Crystal; Symmetry; Functional; Theoretical band gap [eV]; lab value
zinc selenide; P6_3/mmc; sX-LDA; 0.85; ZnSe (F-43m): band gap 2.58 eV (298 K, direct)